* scheelite-type EuMoO₄: r2SCAN+U+rVV10 cell volume per atom 13.4 Å^3/atom
* Cu₂ZrSe₃ (C2/m, No. 12): r2SCAN+rVV10 E_form -0.88 eV/atom
* ZnHfN2 (Pna21), (110) surface: DFT-r2SCAN ionisation energy 4.55 eV
* CsCuHfTe3 (Cmcm): DFT-HSE06 theoretical lowest direct bandgap 0.38 eV, bandgap calculated with spin–orbit coupling (SOC) 0.18 eV
* beta-Nb₂N (P-31m, No. 162): Meep, on r2SCAN extinction ratio of the wire grid at 365 nm 35.3 dB, wire-grid transmission for the passed polarisation at 365 nm 65 %
* ScB6 (Pm-3m): DFT-r2SCAN cell volume per atom 9.6 Å^3/atom
* chalcopyrite LiInTe₂: DFT-HSE06 theoretical lowest direct bandgap 2.32 eV [experiment: band gap = 1.46 eV (chalcopyrite)]
* ZrTaO4 (C2/m): DFT-HSE06 magnetization M 0.00 μ_B/atom
* HfTi₂N₃ (01-12) (P-3m1, No. 164): DFT-r2SCAN surface energy per unit area 1.51 J m-2
* Rb2PaF7 (C2/c): HSE06, on the structure from r2SCAN, of the electrons alone, at long wavelengths Δn (HSE06) 0.012, index of refraction calculated with HSE06 1.516
* Cu2HgGeSe2S2 (C2): DFT-HSE06 E_form -0.38 eV/atom
* HfTiNi6 (P63/mmc): DFT-r2SCAN shear modulus G 102 GPa, Young's modulus E 262 GPa
* stannite Cu₂ZnSiTe₄, temperature: 300: Boltzmann equation in the hybrid HSE06 average lattice thermal conductivity at 300 K from the Boltzmann transport equation (HSE06) 7.21 W/m-K, min. principal κL (300 K, BTE, HSE06) 6.09 W/m-K, lattice thermal conductivity anisotropy ratio κ_max/κ_min at 300 K (BTE, HSE06) 1.28, avg. phonon linewidth/frequency (300 K, BTE, HSE06) 1.10 %, ratio of coherences' conductivity κC to total lattice thermal conductivity at 300 K (Boltzmann equation, HSE06) 1.00 %
* PrCu₂Sn₂ (P4/nmm, No. 129): DFT-r2SCAN (remark: 4f moments left out) magnetization M 0.00 μ_B/atom
* scheelite-type BiAsO₄: DFT-r2SCAN B0 143 GPa
* Al₅As₃Se₃ (121) (Pmm2, No. 25): DFT-r2SCAN surface energy per unit area 0.79 J m-2
* Pr2CuFeO6 (P21/c): r2SCAN+U with the gap of HSE06, with independent particles thin-film extinction coefficient (k) at λ = 248 nm 0.79, real part of the film's complex refractive index at 248 nm 2.39
* CaZnAl₃ (I4mm, No. 107): DFT-r2SCAN B0 67 GPa
* SrCuZnF₇ (P2₁/c, No. 14): r2SCAN+U cell volume per atom 12.0 Å^3/atom
* CaCdSe2 (Pmn21): r2SCAN+rVV10 magnetization M 0.00 μ_B/atom
* MnCo₂Al₄ (R-3m, No. 166): r2SCAN, with independent particles thin-film extinction coefficient (k) at λ = 193 nm 2.51, real part of the film's complex refractive index at 193 nm 1.67
* PbReO4Cl (Pmn21): r2SCAN+rVV10 magnetization M 0.00 μ_B/atom
* V3MoO6 (R32): DFT-HSE06 theoretical lowest direct bandgap 0.80 eV
* FeTi₆N₄ (Cmcm, No. 63): r2SCAN+rVV10 ratio of the two largest principal plasma energies (smaller/larger) 0.95, flat-surface solar absorptance 42 %, luminous transmittance in daylight (10 nm film) 24 %, −Re(ε)/Im(ε) at a wavelength of 633 nm 0.07, reflectivity at 633 nm 56 %, 633 nm reflectivity contrast between light polarizations 7 points